DFT results

Formula  Space group  System  Functional  Remark  Highest-frequency Γ mode without LO–TO splitting [cm^-1]
Na4KI5  Immm  -  r²SCAN  without LO-TO splitting  160
Ag2CdSnSTe3  Cm  -  r²SCAN  without LO-TO splitting  294
MnP-type nickel germanide  -  under biaxial strain of +1.6% in the (010) plane, other dimensions fixed  r²SCAN  without LO-TO splitting  263
TaSiBi  P4/nmm  -  PBEsol  without LO-TO splitting  354
Ti2NiPd  P4mm  -  EAM (force field)  doubtful: it relaxed to a cell whose proportions differ from the given one's by over 8%; without LO-TO splitting  271
InGa2N2As  Imm2  biaxial ε_∥ = -1.5%, (001) plane  r²SCAN  without LO-TO splitting  558
HfGeS2  R-3m  -  PBEsol  without LO-TO splitting  355
In4AlPAs4  Imm2  -  HSE06  without LO-TO splitting  357
Cd2PbSe2S2  Fmm2  -  PBEsol  without LO-TO splitting  285
Cs3NaMoWO8  P3m1  biaxial ε_∥ = -1%, (0001) plane  PBEsol  without LO-TO splitting  926
Al4NPAs2  P-42m  biaxial ε_∥ = +2%, (001) plane  GFN1-xTB (tight binding)  without LO-TO splitting  388
AgPdSn  R-3m  -  PET-OMAD-S (machine-learned potential)  without LO-TO splitting  213
SrLaAl2Si2  P-3m1  -  PBEsol  without LO-TO splitting  438
Pb2Sb2O4BrCl  Amm2  under uniaxial strain of +1.6% in the [001] direction  PBEsol  without LO-TO splitting  550
Cs2LiAuF6  I4/mmm  -  r2SCAN+D3(BJ)  without LO-TO splitting  589
selenium dioxide (SeO2)  Fdd2  -  r²SCAN  without LO-TO splitting  847
Mg3GeN3  R-3  -  PET-MAD-S 1.6 (machine-learned potential)  without LO-TO splitting  785
K2AlO2F  P-3m1  same cell size and shape as K2RhO2F  PBEsol  without LO-TO splitting  580
A15 V3Sn  Pm-3n  -  HSE06  without LO-TO splitting  271
Sn5GeSi3C3  Cm  -  PBEsol  without LO-TO splitting  575
LaAgZn2  F-43m  -  HSE06  without LO-TO splitting  155
Na2CuAsS4  I-42m  -  r²SCAN  without LO-TO splitting  380
PtPdGe4  P4/mmm  same cell size and shape as PtPdSn4  PET-OMAD-S (machine-learned potential)  without LO-TO splitting  109
zinc metastannate (ZnSnO3)  C2/m  -  r2SCAN+rVV10  without LO-TO splitting  685